Calculated properties

r2SCAN+rVV10 gives bulk ferroelectric Hf0.5Zr0.5O2 (Pca2_1) (ordered alloy, at -1% biaxial strain in its (001) plane) (remark: not checked against measurements) a spontaneous polarization normal to (001) (counted from cubic fluorite) of 57.8 μC/cm². r2SCAN+rVV10 predicts that bulk ferroelectric ZrO2 (Pca2_1) (stress tensor σ = 0) (remark: not checked against measurements) has a spontaneous polarization normal to (001) (counted from cubic fluorite) of 54.3 μC/cm².